Computed values

formula & space group & system & experiment & theory & computed bandgap energy [eV] \\
\hline
AsIPbSr & No. 25 & external pressure of 1 GPa & - & HSE & 0.65 \\
HfO$_{6}$Sr$_{2}$Zr & No. 87 & - & - & HSE06@PBE & 5.77 \\
SeZn & - & +3% equibiaxial strain in (111) & unstrained SeZn (zincblende, F-43m): band gap 2.67 eV & HSE06@PBE & 1.75 \\
hexagonal Na$_{3}$Sb & - & in the Na$_{3}$Bi lattice & Na3Sb (hexagonal, P63/mmc): band gap 1.1 eV (n-type photocathode) & HSE & 0.92 \\